- CaAg2Ge2 [I4/mmm], +4.5% biaxial strain in the (001) plane, other dimensions held: SCAN density of states N(E) averaged over approximately EF ± 0.2 eV 0.311 states/eV per atom
- ZrRuCoMg [F-43m]: AM05 density of states N(E) averaged over approximately EF ± 0.2 eV 0.808 states/eV per atom, average Fermi velocity 3.581 10⁵ m/s
- 1T-TiTe2 [P-3m1], +0.5% uniaxial strain along [11-20]: vdW-DF2 density of states N(E) averaged over approximately EF ± 0.2 eV 0.566 states/eV per atom, average Fermi velocity 2.445 10⁵ m/s, energy relative to the unstrained structure 0.114 meV atom⁻¹, uniaxial stress (+ tensile, − compressive) 0.216 GPa
- CaCuO2 [P4/mmm], sheared by +1.8% between the [001] and [100] axes: rMS-RPBEl density of states N(E) averaged over approximately EF ± 0.2 eV 0.176 states/eV per atom, average Fermi velocity 6.796 10⁵ m/s, energy relative to the unstrained structure 0.412 meV atom⁻¹, tangential stress 0.607 GPa
- BaAgGa3 [I4mm], sheared by +1.12% between the [001] and [100] axes: DFT-r2SCAN density of states N(E) averaged over approximately EF ± 0.2 eV 0.399 states/eV per atom, energy relative to the unstrained structure 0.365 meV atom⁻¹, tangential stress 0.424 GPa
- Sc2SbBi [R-3m]: DFT-r2SCAN density of states N(E) averaged over approximately EF ± 0.2 eV 0.158 states/eV per atom, average Fermi velocity 6.444 10⁵ m/s, isotropic shear modulus μ (Hill approximation) 38.53 GPa, Hill Young's modulus EH 96.96 GPa, elastic tensor component C11 115.1 GPa, elastic tensor component C12 36.80 GPa
- ScMoN2 [R-3m]: DFT-r2SCAN density of states N(E) averaged over approximately EF ± 0.2 eV 0.355 states/eV per atom, average Fermi velocity 5.377 10⁵ m/s
- Cr5Co [Cmmm], in the V5Co lattice: DFT-PBEsol density of states N(E) averaged over approximately EF ± 0.2 eV 1.023 states/eV per atom, near-EF spin polarization 22.83 %, highest spin magnetic moment among all atomic sites 1.353 μB
- UPtGa5 [P4/mmm]: PBEsol+SOC (remark: not the ground state) density of states N(E) averaged over approximately EF ± 0.2 eV 0.958 states/eV per atom, maximum absolute local orbital moment 0.805 μB
- WNiP [P-62m], [0001] axis strained uniaxially by -2.4%: DFT-r2SCAN density of states N(E) averaged over approximately EF ± 0.2 eV 0.668 states/eV per atom, energy relative to the unstrained structure 4.557 meV atom⁻¹, uniaxial stress (+ tensile, − compressive) -4.668 GPa
- ordered Hf3Ge0.5Si0.5 [Pm-3]: DFT (LDA) density of states N(E) averaged over approximately EF ± 0.2 eV 1.119 states/eV per atom
- La2Fe2O3S2 [I4/mmm], no spin: DFT-PBEsol density of states N(E) averaged over approximately EF ± 0.2 eV 1.074 states/eV per atom
- RuCoNiCu2Al5 [Amm2]: rev-vdW-DF2 density of states N(E) averaged over approximately EF ± 0.2 eV 0.323 states/eV per atom, highest spin magnetic moment among all atomic sites 0.107 μB
- TaPd2Au [I4/mmm]: DFT-r2SCAN density of states N(E) averaged over approximately EF ± 0.2 eV 0.596 states/eV per atom, average Fermi velocity 3.588 10⁵ m/s, isotropic shear modulus μ (Hill approximation) 77.30 GPa, Hill Young's modulus EH 207.8 GPa, elastic tensor component C11 281.0 GPa, elastic tensor component C12 211.4 GPa
- Ru4CuNi [P3m1]: DFT-PBEsol density of states N(E) averaged over approximately EF ± 0.2 eV 0.981 states/eV per atom
- Hf6SnSi [Pm-3]: MS-PBEl density of states N(E) averaged over approximately EF ± 0.2 eV 1.163 states/eV per atom
- CaBi2S4 [I422], in the CaIn2S4 lattice: PBEsol+D3(BJ) density of states N(E) averaged over approximately EF ± 0.2 eV 0.082 states/eV per atom
- Sc4Pt2PdNi [R-3m], at a pressure of 12 GPa: DFT-r2SCAN density of states N(E) averaged over approximately EF ± 0.2 eV 0.586 states/eV per atom
- GaAlNSb [P3m1]: BEEF-vdW density of states N(E) averaged over approximately EF ± 0.2 eV 0.312 states/eV per atom
- ε-Ti2N, [001] axis strained uniaxially by -4.5%: r2SCAN+D3(BJ) density of states N(E) averaged over approximately EF ± 0.2 eV 0.437 states/eV per atom, energy relative to the unstrained structure 36.54 meV atom⁻¹, uniaxial stress (+ tensile, − compressive) -22.09 GPa
- LaPt4CuGa2 [C2/m]: BLYP density of states N(E) averaged over approximately EF ± 0.2 eV 0.404 states/eV per atom
- Nb3Al2 [P4/mbm]: DFT-PBEsol density of states N(E) averaged over approximately EF ± 0.2 eV 0.402 states/eV per atom
- TaFe2S4 [Cm], in the VFe2S4 lattice: DFT-PBEsol density of states N(E) averaged over approximately EF ± 0.2 eV 0.548 states/eV per atom
- Ag2CuGa2 [I4mm]: vdW-DF3-opt1 density of states N(E) averaged over approximately EF ± 0.2 eV 0.295 states/eV per atom
- NaCa2Ga4 [Immm], -2.25% (100) biaxial strain: vdW-DF-cx density of states N(E) averaged over approximately EF ± 0.2 eV 0.525 states/eV per atom
- Au4Pt3 [Imm2], in the Ru4Pt3 lattice: GAM density of states N(E) averaged over approximately EF ± 0.2 eV 0.609 states/eV per atom
- LaPtPdIn [P6_3mc]: DFT-r2SCAN density of states N(E) averaged over approximately EF ± 0.2 eV 0.510 states/eV per atom
- La2Rh4FeP3 [P-4m2]: rMGGAC density of states N(E) averaged over approximately EF ± 0.2 eV 0.525 states/eV per atom, near-EF spin polarization -35.93 %, highest spin magnetic moment among all atomic sites 3.073 μB
- ZrNbMnFe [F-43m]: DFT-HSE06 density of states N(E) averaged over approximately EF ± 0.2 eV 0.251 states/eV per atom, average Fermi velocity 5.354 10⁵ m/s
- Hf2MoCd [P4/mmm], in the Hf2MoIn lattice: DFT-HSE06 density of states N(E) averaged over approximately EF ± 0.2 eV 0.473 states/eV per atom, average Fermi velocity 5.170 10⁵ m/s
- Pd6PTe2 [I4mm]: DFT-r2SCAN density of states N(E) averaged over approximately EF ± 0.2 eV 0.545 states/eV per atom
- CrWO3 [R-3c]: DFT (LDA) density of states N(E) averaged over approximately EF ± 0.2 eV 0.681 states/eV per atom, near-EF spin polarization 26.67 %, highest spin magnetic moment among all atomic sites 3.945 μB